Calculated properties

Q: What does r2SCAN give for migration of the W interstitial in orthorhombic Mo₂C [Pbcn, orthorhombic] (setting with a shortest and b longest)?
A: The QB(W, TS) from Bader charge analysis is 0.38 e, the m_W at the TS is 0.0 μ_B, the V_rel (saddle point) is 20.0 Å³, the closest W-C contact in the saddle-point configuration is 2.18 Å and the closest W-Mo contact in the saddle-point configuration is 2.35 Å.

Q: What does r2SCAN ΔSCF on r2SCAN+rVV10 geometries give for a C atom (in C2H5Ga; bonded to 3 H and C) of reacted GaEt3 (split into C2H5Ga (on Ru) and 2 × C2H5 (on Ru)) on clean Ru(0001) surface (adsorbate coverage of 0.99 per nm²) (remark: its lab check passed, but had no case like this; other products may be lower; the hole is probably overscreened in this small cell; a charge-transfer final state, so the main line may lie higher)?
A: The C 1s XPS peak position on a Fermi-referenced binding-energy scale calibrated with one measured line is 284.73 eV.

Task: estimate the r2SCAN result for chlorine displaced off-center from the platinum lattice site in trigonal Pt₂Al₃ [P3̄m1, trigonal].
Answer: relaxation volume in a 180-site supercell 10.5 Å³, distance from the point-defect atom to the closest aluminum atom 2.15 Å, distance of the Cl defect atom from the centre of its site 0.70 Å and QTAIM charge of the Cl defect atom -1.07 e

Q: What does PBEsol + Landauer transport give for Ti substituting for Ru at the Σ5 (310)[001] symmetric tilt grain boundary in CsCl-type RuAl (3.55 solute atoms per nm²) (remark: the same calculation in r2SCAN missed its lab check on pure metals' clean boundaries; may not be converged)?
A: The segregation-induced change in GB specific resistance is 0.33 fΩ m², the Sharvin-corrected specific resistance is 2.58 fΩ m², the average electron reflection coefficient is 77.2 % and the Landauer conductance per unit area is 0.2994 ×10¹⁵ S/m².

Task: estimate the r2SCAN+rVV10 result for the reaction [C5H14NSi]* + HfI4 → I* + [C5H14NSi]HfI3* at a full inhibitor layer of (dimethylamino)trimethylsilane (bound by SiMe3(NMe2) → SiC5H14N* + ½ H2; 2.0 per nm²) on clean W(110) surface (1.48 nm² supercell).
Answer: net Bader charge of the reacting W atom at the TS 0.01 e, net Bader charge of the reacting N atom at the TS -1.50 e, net Bader charge of the reacting Hf atom at the TS 1.93 e and net Bader charge of the reacting I atom at the TS -0.55 e

Task: estimate the RPBE//rev-vdW-DF2 result for the reaction TaCp(CO)4(g) + 3 Al(CH3)3(g) → Al3Ta(s) + CpH(g) + 5/2 C2H4(g) + 4 CO(g) + 4 CH4(g) (remark: this method missed its lab check, putting depositions too far uphill).
Answer: E_elec(products) − E_elec(reactants) 1.87 eV, reaction free energy at 200 °C with each gas at 1 bar -2.32 eV, reaction free energy at 300 °C with each gas at 1 bar -3.14 eV and reaction free energy at 400 °C with each gas at 1 bar -3.95 eV

Task: estimate the rev-vdW-DF2//r2SCAN+rVV10 result for the etch reaction Co(s) + 2 HCl(g) + PMe3(g) → CoCl2(PMe3)(g) + H2(g) of bulk-phase Co [P63/mmc] (remark: only r2SCAN+rVV10 has a lab check's verdict; another spin state is close in energy).
Answer: total reaction energy per atom removed 0.03 eV

Q: What does HSE06 ΔSCF give for an O atom (bonded to 3 Al at 1.76 to 1.92 Å; 2.5 Å from the defect's centre; 3.7 Å into the amorphous Al2O3 from the interface) at interstitial H (charge -1; 5.4 Å into the amorphous Al2O3 from the interface) in a stack of Al₂O₃ on SiO₂ (both amorphous) (remark: atoms' shifts narrowly missed their lab check; one small model of the interface; includes a wider rearrangement of the stack; atoms move off their sites)?
A: The O 1s core-level shift relative to the same atom in the defect-free structure is -1.40 eV.

Q: What does B3LYP-D4/C-PCM with no outer waters give for [Ba(H₃SiO₄)(H₂O)₇]⁺ in aqueous solution (dodecahedral, singlet, ligand bound by 1 OH, protonated at O ×2 and coordinated O; ligand, in any protonation state: silicate)?
A: The harmonic frequency of the highest-energy normal mode is 3848 cm^-1.

Task: estimate the r2SCAN result for an In atom (bonded to 5 O; 3.90 Å from the defect) at an O vacancy holding two H (charge +2; as one H on metal and a hydroxyl; the missing O was bonded to 2 In and 2 Zn; nearest metals In at 2.0 Å, Zn at 2.2 Å, In at 2.4 Å, Zn at 2.7 Å and Zn at 3.1 Å) in amorphous In-Ga-Zn oxide (In:Ga:Zn = 3:1:1) (remark: such values missed their lab check, which had only other elements; a learned potential made the glass).
Answer: nuclear quadrupole interaction constant C_Q(¹¹⁵In) 295 MHz and η (EFG) 0.53

Q: What does r2SCAN+rVV10 give for a free-standing (100) film of 8 cation layers cut from tetragonal (P42/nmc) HfO2 (indexed on a 3.6 × 3.6 × 5.2 Å cell, with 1 HCl taken up on each face per 37 Å² cell) (remark: not checked against measurements; sensitive to the arrangement of H; the k-mesh can miss a band edge)?
A: The mean electron affinity χ of the two faces, referenced to the bulk conduction band minimum is 2.98 eV.

Q: What does r2SCAN give for an O atom (bonded to 1 In, 2 Ga and 1 Zn; 2.80 Å from the defect) at an O vacancy (charge +2; the missing O was bonded to 2 In and 1 Ga; nearest metals In at 2.2 Å, Ga at 2.7 Å, Zn at 2.7 Å, In at 2.7 Å and Zn at 3.0 Å) in amorphous oxide with a metal composition of In:Ga:Zn = 2:1:1 (remark: such values missed their lab check; a learned potential made the glass)?
A: The nuclear quadrupole coupling constant C_Q of ¹⁷O is 2.99 MHz and the η (EFG) is 0.71.

Q: What does r2SCAN give for an O atom (bonded to 1 In, 1 Ga and 1 Zn; 1.54 Å from the defect) at interstitial H (charge -1; as a hydroxyl; nearest metals Zn at 2.4 Å, Zn at 2.5 Å, Zn at 2.5 Å, Ga at 2.7 Å and In at 2.8 Å) in amorphous oxide with a metal composition of In:Ga:Zn = 5:1:6 (remark: such values missed their lab check; a learned potential made the glass; it may ionize in a larger cell; metals trap two of the electrons, and in HSE06 such forms are almost never as stable as charge +1; includes a lasting rearrangement of the glass)?
A: The nuclear quadrupole coupling constant C_Q of ¹⁷O is 3.05 MHz and the η (EFG) is 0.30.

Task: estimate the ωB97X-D3(BJ) result for the gas-phase addition MoO2Br2 + NH3 → Mo(NH2O)(OH)Br2.
Answer: H···N separation in the product after cleavage of this bond 3.88 Å, residual H···N Mayer bond order in the product after cleavage of that bond 0.00, length of the newly formed H–O bond in the product 0.97 Å, Mayer bond index for the H-O bond formed in the product 0.93, length of the newly formed N–O bond in the product 1.41 Å and Mayer bond index for the N-O bond formed in the product 0.95

Task: estimate the r2SCAN+rVV10 result for tetragonal P42/nmc ZrO₂ with Al and Mo substituting 12.5% and 6.25% of the cations, respectively (cell and ions relaxed to zero stress, single Zr₂₆Al₄Mo₂O₆₄ SQS cell) (remark: this method missed its lab check; the tetragonal cell is distorted, and is tetragonal only on average).
Answer: average clamped static dielectric constant 30.1, ε_min^S (static, smallest principal value) 19.4, intermediate principal static dielectric constant (strain-clamped) 31.2 and largest principal static dielectric constant at fixed strain 39.8

Q: What does PBEsol give for migration of the Mn_Ir–Va_Ir pair in fcc Ir (path: the lowest for long-range travel) (remark: a rival form or path lies close; this method missed its lab check)?
A: The activation energy for migration under hydrostatic strain, volume change -1.5% is 2.540 eV, the activation energy for migration under hydrostatic strain, volume change +1.5% is 2.387 eV, the diffusion barrier for the most favourable orientation under uniaxial [100] loading, strain -1% is 2.421 eV and the diffusion barrier for the most favourable orientation under uniaxial [100] loading, strain +1% is 2.320 eV.